Computed values

compound; symmetry; case; theory; result
AgGaSe₂ (silver gallium selenide); R-3m, #166; -; WC; density of states within about 0.2 eV of the Fermi energy 0.078 states/eV per atom
Pd3Ga2; I4/mmm; -; HSE; density of states within about 0.2 eV of the Fermi energy 0.264 states/eV per atom
Sn₃InO (tin indium oxide); Pm-3m, #221; +2% (001) biaxial strain, out-of-plane dimension fixed; r²SCAN; "density of states within about 0.2 eV of the Fermi energy 0.381 states/eV per atom; ΔE vs. the undeformed cell 7.513 meV per atom; direction-averaged in-plane stress σ_ip (positive for tension) 2.538 GPa"
ordered Sn₀.₂₅Si₀.₇₅; P-3m1, #164; in the GeSi₃ lattice; DFT-LDA; density of states within about 0.2 eV of the Fermi energy 0.138 states/eV per atom
ordered Hf₀.₅Zr₁.₅PtN; P3m1, #156; -; HSE; density of states within about 0.2 eV of the Fermi energy 0.595 states/eV per atom
HfV₂Si₆ (hafnium vanadium silicide); C222, #21; -; vdW-DF; density of states within about 0.2 eV of the Fermi energy 0.331 states/eV per atom
Sc-Ir-Cu compound Sc₂IrCu; Fm-3m, #225; -; HISS; "density of states within about 0.2 eV of the Fermi energy 0.391 states/eV per atom; ⟨v_F⟩ 6.213 10⁵ m/s"
LiAgRuH₆ (lithium silver ruthenium hydride); P-6m2, #187; -; r²SCAN; density of states within about 0.2 eV of the Fermi energy 0.289 states/eV per atom